Task: estimate the hybrid DFT (HSE06) result for HfMoN₈Nb₆ (Pmm2).
Answer: average DOS within approximately ±0.4 eV of the Fermi level 0.162 states/eV per atom

Q: What does SCAN+rVV10 give for a Fe atom occupying a Cu lattice site (FeCu) (site 2 of 2) in enargite-type copper selenophosphate (substitution level 1/12)?
A: The M_tot per cell is 2.999 μ_B and the largest single-site spin moment (m_max) is 2.950 μ_B.

Task: estimate the DFT (r2SCAN) result for a neutral Ir-on-Pt antisite in Mo6IrPt (Pm-3) (32-atom cell, from the pure elements).
Answer: defect formation enthalpy ΔH_f -0.1 eV

Q: What does optB88-vdW give for the (11-20) surface of CaZnSbH (R-3m) (8.6 Å film) (remark: doubtful: it includes the strain energy of another functional's geometry)?
A: The surface energy γ is 0.6 J/m^2.

Task: estimate the TPSS result for a Cu atom occupying a Ti lattice site (CuTi) in α-PbO2-type titanium dioxide (doped with 25% copper).
Answer: M_tot per cell 1 μ_B and largest single-site spin moment (m_max) 0.490 μ_B

Task: estimate the DFT (PBEsol) result for the (010) facet of ordered Hf₀.₆Ti₀.₄C (Immm) (d_slab = 4.5 Å).
Answer: surface energy γ 2.0 J/m^2

Q: What does DFT (PBEsol) give for YLuAu6 (Pmm2)?
A: The mean atomic volume is 19 Å³/atom.

Task: estimate the PBEsol+DMFT result for BaCo₂O₈P₂ (P3̄).
Answer: largest local d moment surviving at long times in the paramagnet 2.875 μ_B and largest instantaneous d-electron local moment 2.896 μ_B